First-principles data

| Compound | Symmetry | Case | Theory | Arsenic-75 quadrupolar coupling constant CQ [MHz] | net spin within the atom's Voronoi cell [electrons] |
|---|---|---|---|---|---|
| zinc-blende GaAs | F-43m | Cr on Ga's site, charge -1, spin 2, about Cs symmetry, nucleus: As with 3 Ga at 2.41 to 2.44 Å and 1 Cr at 2.49 Å, 2.49 Å from the atom with the most spin, mean of 2 alike | PBEsol on HSE06 geometries | -89.1 | -0.007 |